compound & symmetry & case & method & remark & result \\
\hline
gas-phase dissociative ionization e⁻ + GeHMeCl → GeHMe⁺ + Cl + 2 e⁻ & - & - & B2GP-PLYP-D3(BJ)//ωB97X-D3(BJ) & not checked against measurements & thermochemical onset at 0 K 11.42 eV \\
amorphous SiO$_{2}$ slab bearing 4.1 OH per square nanometer of surface & - & band of the symmetric C-H stretch of CH3 bonded to N (2 modes per cell) at the reacting site after the step O-H* + O-Hf(NEtMe)3* → (O)2Hf(NEtMe)2* + HNEtMe (earlier: Hf(NEtMe)4 binds at O-H and loses NEtMe as HNEtMe), 1.5 nm² per periodic cell & DFT-PBEsol & such values missed their lab check in r2SCAN+rVV10; one small patch, and a learned potential made the glass; the product may have lower forms & intensity-weighted average harmonic wavenumber 2890 1/cm \\
product-side complex along the gas-phase abstraction path from TaBr$_{5}$ + SiCl$_{3}$ to TaBr$_{4}$ + SiBrCl$_{3}$ & - & spin-1/2 state & ωB97M-V//ωB97X-D3(BJ) & not checked against measurements; strong spin-orbit coupling is left out & enthalpy minus the summed enthalpies of the isolated reactants, all at 298 K -120.5 kJ mol⁻¹ \\
the aqueous equilibrium [VO(H3SiO4)(OH)(H2O)3]⁺ ⇌ [VO(H3SiO4)(OH)2] + 2 H2O + H⁺ & - & ligand, in any protonation state: silicate & LC-ωPBE-D3(BJ)/SMD//B3LYP-D4 with no outer waters and a literature proton hydration energy & the same calculation in ωB97M-V/SMD missed its lab check; the method's mean absolute error on like measurements is 4.1 log units & pKa value at 25 °C -9.2 \\
reaction NiCl* → Ni* + Cl* on Al/Ni-terminated NiAl(110) precovered with 6.4 CH per nm² & - & slab cell with a surface area of 0.94 nm² & r2SCAN+rVV10//rev-vdW-DF2 & the same calculation in rev-vdW-DF2 missed its lab check on clean surfaces' barriers; the layer rearranges into a lower form than its reference; the surface itself rearranges; the layer has a lower arrangement that the search missed; counts from the reactant's rearranged layer & reverse activation barrier from the separately adsorbed products 0.37 eV \\
Mg in place of one Co atom 1.9 Å below the ferromagnetic Co(0001) surface & - & - & rev-vdW-DF2 & this method missed its lab check on pure metals & formation energy of substitutional Mg on the Co site, referenced to solid Mg and ferromagnetic solid Co 0.77 eV; segregation energy E$_{seg}$ with respect to the same type of site at a depth of 4.0 Å (negative if this site is favoured) 0.04 eV \\
the reaction SiBr2Cl2* → SiBrCl2* + Br* on Si-terminated C49-TiSi2(021) (axes a < c < b) & - & - & harmonic transition-state theory on optB88-vdW//rev-vdW-DF2 & the same calculation in rev-vdW-DF2 missed its lab check on barriers; the saddle is mainly another motion than the bond's breaking & log10 of the forward rate constant in s⁻¹ at 200 °C 7.0; log10 of the forward rate constant in s⁻¹ at 300 °C 8.0; log10 of the forward rate constant in s⁻¹ at 400 °C 8.7; log10(k$_{rev}$/s⁻¹) at 300 °C, per site at unit coverages -3.3; log10 of the reactive sticking coefficient at 300 °C -4.8 \\
SiH2I2 adsorbed on Si-terminated CoSi2(111) precovered with 4.0 (Cp) per nm² & - & slab cell with a surface area of 1.49 nm² & r2SCAN+rVV10//rev-vdW-DF2 & the same calculation in rev-vdW-DF2 missed its lab check on clean surfaces & ΔE$_{ads}$ (negative for stable adsorption) -0.58 eV \\
amorphous In-Ga-Zn oxide (In:Ga:Zn = 1:3:6) & - & In atom (with a share of the trapped electrons; neighbours O at 2.13, 2.14, 2.17 and 2.52 Å; nearest metal Ga at 2.73 Å; 2.66 Å from the defect) at interstitial H (charge -1; as a hydroxyl; nearest metals Ga at 2.4 Å, Zn at 2.6 Å, In at 2.7 Å, In at 2.7 Å and Zn at 3.0 Å) & DFT-r2SCAN & a learned potential made the glass; metals trap two of the electrons, and in HSE06 such forms are almost never as stable as charge +1 & additional s electron count in the atom's sphere compared with its defect-free value 0.09 \\
AlTi & P4/mmm, no. 123 & free-standing 1.83 nm thick (001) film, indices of the four-atom cell, 9 atomic layers, both faces Al-terminated, 300 K, current along [1-10] & RPBE on rescaled r2SCAN geometries & not checked against measurements & ballistic conductance per unit width 15.6 G₀/nm; Sharvin conductance per unit area 0.654 ×10¹⁵ S/m²; ballistic conductance per unit area normalised by its bulk value 0.777; conductivity normalised by its bulk value at the same constant τ 0.688 \\
ion-pair process e⁻ + SiH$_{2}$(OSiH$_{3}$)(g) → SiH$_{2}$⁻(g) + SiH$_{3}$O⁺(g, rearranged) + e⁻ & - & - & B2GP-PLYP-D3(BJ)//ωB97X-D3(BJ) & not checked against measurements & thermochemical onset at 0 K 9.70 eV \\
gaseous BCl2(NHMe) & - & name: dichloro(methylamino)borane & binary-encounter-Bethe (BEB) theory on Hartree-Fock orbitals with an ωB97M-V threshold & not checked against measurements & total ionization cross section at an incident electron energy of 100 eV 12.2 Å²; total ionization cross section at an incident electron energy of 200 eV 9.62 Å²; total ionization cross section at an incident electron energy of 500 eV 5.61 Å²; total ionization cross section at an incident electron energy of 1000 eV 3.39 Å² \\